* Ca₂Ir₁₂Si₇ (calcium iridium silicide) (#174): r2SCAN meta-GGA E_f -0.79 eV atom⁻¹
* BaLaCl₄ (barium lanthanum chloride) (#15): r2SCAN+rVV10 L* 48, redness (a*) 4, CIELAB b* 9, colour coordinate C* (CIELAB) 10